Simulation summary

1L-BiOI supported on Bi(0001); r2SCAN+rVV10; work of separation without relaxation 0.272 J/m²; interface distance d 3.226 Å; contact work function 4.218 eV; shift of the vacuum level caused by the 2D overlayer 0.210 eV
monolayer MoTe2 on Ir(111); r2SCAN+rVV10; work of separation without relaxation 1.448 J/m²; interface distance d 2.506 Å; contact work function 5.634 eV; shift of the vacuum level caused by the 2D overlayer -1.242 eV
1L-PtS₂ supported on Ta(111); r2SCAN+rVV10 (remark: the sheet didn't stay whole); work of separation without relaxation 7.283 J/m²; interface distance d 1.015 Å; contact work function 3.898 eV; shift of the vacuum level caused by the 2D overlayer 1.729 eV
1L-MoSSe (S side down) supported on Tl(0001); r2SCAN+rVV10; work of separation without relaxation 0.515 J/m²; interface distance d 3.038 Å; contact work function 3.582 eV; shift of the vacuum level caused by the 2D overlayer 0.310 eV
1L-BiOI supported on Pd(100); r2SCAN+rVV10; work of separation without relaxation 1.093 J/m²; interface distance d 2.281 Å; contact work function 5.124 eV; shift of the vacuum level caused by the 2D overlayer -0.615 eV
1L-WSSe (S side down) supported on Ir(111); r2SCAN+rVV10; work of separation without relaxation 1.108 J/m²; interface distance d 2.387 Å; contact work function 5.636 eV; shift of the vacuum level caused by the 2D overlayer -1.525 eV
1L-MoSe₂ supported on HfN(100); r2SCAN+rVV10; work of separation without relaxation 1.260 J/m²; interface distance d 2.904 Å; contact work function 2.287 eV; shift of the vacuum level caused by the 2D overlayer 2.022 eV
1L-α-In₂Se₃ (tetrahedral In down) supported on Re(101̄0); r2SCAN+rVV10 (remark: the sheet didn't stay whole); work of separation without relaxation 4.596 J/m²; interface distance d 1.80 Å; contact work function 4.823 eV; shift of the vacuum level caused by the 2D overlayer 0.293 eV
1L-WSe₂ supported on Hf(101̄0); r2SCAN+rVV10; work of separation without relaxation 1.455 J/m²; interface distance d 2.25 Å; contact work function 3.935 eV; shift of the vacuum level caused by the 2D overlayer 0.241 eV
1L-PtSe₂ supported on As(011̄2); r2SCAN+rVV10; work of separation without relaxation 0.362 J/m²; interface distance d 3.255 Å; contact work function 4.594 eV; shift of the vacuum level caused by the 2D overlayer 0.064 eV
monolayer α-In2Se3 (tetrahedral In down) on Ir(100); r2SCAN+rVV10 (remark: the sheet didn't stay whole); work of separation without relaxation 2.545 J/m²; interface distance d 2.113 Å; contact work function 5.741 eV; shift of the vacuum level caused by the 2D overlayer -0.413 eV
monolayer MoSSe (Se side down) on Cu(110); r2SCAN+rVV10; work of separation without relaxation 0.989 J/m²; interface distance d 2.307 Å; contact work function 4.464 eV; shift of the vacuum level caused by the 2D overlayer 0.599 eV
1L-MoSi₂N₄ supported on Mo(111); r2SCAN+rVV10; work of separation without relaxation 0.516 J/m²; interface distance d 2.671 Å; contact work function 4.097 eV; shift of the vacuum level caused by the 2D overlayer -0.640 eV
1L-phosphorene supported on HfSiS; r2SCAN+rVV10; work of separation without relaxation 0.306 J/m²; interface distance d 3.345 Å; contact work function 4.747 eV; shift of the vacuum level caused by the 2D overlayer -0.020 eV
1L-InSe supported on Ti(0001); r2SCAN+rVV10 (remark: the sheet didn't stay whole); work of separation without relaxation 5.050 J/m²; interface distance d 1.902 Å; contact work function 4.602 eV; shift of the vacuum level caused by the 2D overlayer 0.554 eV
monolayer SnSe2 on NbSe2; r2SCAN+rVV10; work of separation without relaxation 0.256 J/m²; interface distance d 3.385 Å; contact work function 5.789 eV; shift of the vacuum level caused by the 2D overlayer -0.116 eV
1L-PbI₂ supported on In(101); r2SCAN+rVV10; work of separation without relaxation 0.247 J/m²; interface distance d 3.57 Å; contact work function 3.947 eV; shift of the vacuum level caused by the 2D overlayer -0.060 eV
1L-WSi₂N₄ supported on V(110); r2SCAN+rVV10; work of separation without relaxation 1.084 J/m²; interface distance d 2.278 Å; contact work function 5.111 eV; shift of the vacuum level caused by the 2D overlayer -1.784 eV
monolayer HfS2 on Co(0001); r2SCAN+rVV10; work of separation without relaxation 1.154 J/m²; interface distance d 2.136 Å; contact work function 5.190 eV; shift of the vacuum level caused by the 2D overlayer -0.127 eV
1L-SnO supported on Cu(111); r2SCAN+rVV10; work of separation without relaxation 1.262 J/m²; interface distance d 2.312 Å; contact work function 4.895 eV; shift of the vacuum level caused by the 2D overlayer -1.186 eV
1L-GeSe supported on Re(101̄0); r2SCAN+rVV10 (remark: the sheet didn't stay whole); work of separation without relaxation 3.979 J/m²; interface distance d 1.833 Å; contact work function 4.814 eV; shift of the vacuum level caused by the 2D overlayer -0.519 eV
monolayer WSi2N4 on HfSiS; r2SCAN+rVV10; work of separation without relaxation 0.319 J/m²; interface distance d 3.273 Å; contact work function 4.750 eV; shift of the vacuum level caused by the 2D overlayer -0.077 eV
1L-ZrSe₂ supported on Ti₃C₂Cl₂; r2SCAN+rVV10; work of separation without relaxation 0.246 J/m²; interface distance d 3.377 Å; contact work function 4.527 eV; shift of the vacuum level caused by the 2D overlayer 0.655 eV
1L-MoSe₂ supported on Fe(100); r2SCAN+rVV10; work of separation without relaxation 1.124 J/m²; interface distance d 2.438 Å; contact work function 3.839 eV; shift of the vacuum level caused by the 2D overlayer 0.482 eV
1L-phosphorene supported on Ti(101̄0); r2SCAN+rVV10 (remark: the sheet didn't stay whole); work of separation without relaxation 6.741 J/m²; interface distance d 1.442 Å; contact work function 3.858 eV; shift of the vacuum level caused by the 2D overlayer 0.946 eV
1L-WSSe (S side down) supported on Ru(112̄0); r2SCAN+rVV10; work of separation without relaxation 1.718 J/m²; interface distance d 2.065 Å; contact work function 4.441 eV; shift of the vacuum level caused by the 2D overlayer -0.368 eV
monolayer WSSe (Se side down) on TaN(110); r2SCAN+rVV10; work of separation without relaxation 1.150 J/m²; interface distance d 2.631 Å; contact work function 4.354 eV; shift of the vacuum level caused by the 2D overlayer 0.291 eV
1L-ZrS₂ supported on VTe₂; r2SCAN+rVV10; work of separation without relaxation 0.289 J/m²; interface distance d 3.37 Å; contact work function 4.828 eV; shift of the vacuum level caused by the 2D overlayer 0.505 eV
1L-Sb₂Te₃ supported on PtTe₂; r2SCAN+rVV10; work of separation without relaxation 0.281 J/m²; interface distance d 3.411 Å; contact work function 4.415 eV; shift of the vacuum level caused by the 2D overlayer -0.045 eV
monolayer Sb2Te3 on Mo(100); r2SCAN+rVV10 (remark: the sheet didn't stay whole); work of separation without relaxation 3.960 J/m²; interface distance d 1.878 Å; contact work function 3.958 eV; shift of the vacuum level caused by the 2D overlayer 0.453 eV
1L-WSe₂ supported on Pt(100); r2SCAN+rVV10; work of separation without relaxation 1.320 J/m²; interface distance d 2.42 Å; contact work function 5.792 eV; shift of the vacuum level caused by the 2D overlayer -1.276 eV
1L-MoS₂ supported on ZrSiSe; r2SCAN+rVV10; work of separation without relaxation 0.295 J/m²; interface distance d 3.375 Å; contact work function 4.911 eV; shift of the vacuum level caused by the 2D overlayer 0.126 eV